TASK predicts that a single oxygen vacancy with an added NH unit near the amorphous Al$_2$O$_3$/amorphous InGaZnO$_4$ heterointerface (0.4 Å into the a-Al$_2$O$_3$ from interface 2) (remark: one site in one model; shallow levels aren't counted; the passivant doesn't stay bonded at the defect; includes a wider rearrangement of the stack; a charge that is stable in HSE06 wasn't tried in r2SCAN) has a preferred charge state for a Fermi level at the valence band top of amorphous InGaZnO$_4$ of 4 e and a thermodynamically stable charge state for E$_F$ at the a-InGaZnO$_4$ CBM of 0.00 e.
TASK gives missing O atom with H added, near the boundary of amorphous SiO$_2$ on amorphous InGaZnO$_4$ (model 2) (1.7 Å into the a-SiO$_2$ from interface 1) (remark: one site in one model; shallow levels aren't counted; the passivant doesn't stay bonded at the defect; includes a wider rearrangement of the stack; its depth differs with its charge) a preferred charge state for a Fermi level at the valence band top of amorphous InGaZnO$_4$ of 3 e and a thermodynamically stable charge state for E$_F$ at the a-InGaZnO$_4$ CBM of -1 e.